DFT results

cubic yttrium sesquioxide (Ia-3), silicon substituting for yttrium (Si_Y), Y site surrounded by 6 O atoms averaging 2.28 Å away, m_tot(q = 0) = 1 μB, m_tot(q = -1) = 0 μB, q = 0 not in its ground-state configuration; HISS + one-dimensional multiphonon theory with HSE06 coupling (remark: it has rearranged away from the named sites; one charge is never the lowest (negative U); such values missed their lab check badly, and real capture can be far faster); σ_n (direct multiphonon, 300 K, q = 0) 3.1e-14 cm²
zinc monoxide (ZnO), silver–vacancy defect pair (Ag_Zn–V_O), net spin moment: 1 μB for charge 0, 0 μB for charge -1; HISS + one-dimensional multiphonon theory with HSE06 coupling (remark: one charge is never the lowest (negative U); other routes probably dominate; such values missed their lab check badly, and real capture can be far faster); direct nonradiative multiphonon hole capture cross section at T = 300 K, initial charge state -1 1.3e-21 cm²